- perovskite polymorph of BaZrO3, (001) film at -3% biaxial strain, space group I4/mcm: r2SCAN+rVV10 (remark: not checked against measurements) mean distance between barium and its coordinating neighbours 2.869 Å, shortest Ba bond length 2.755 Å, effective coordination number (ECoN) of Ba 10.7, maximum atomic displacement of Ba relative to its ideal position 0.00 Å, mean distance between zirconium and its coordinating neighbours 2.080 Å, shortest Zr bond length 2.056 Å
- 4H polytype of BaSnO3, stress-free, space group P31c: r2SCAN+rVV10 (remark: not checked against measurements; the 4H hexagonal cell's phonons weren't tested) mean distance between barium and its coordinating neighbours 2.961 Å, effective coordination number (ECoN) of Ba 11.1, mean distance between tin and its coordinating neighbours 2.062 Å, effective coordination number (ECoN) of Sn 5.9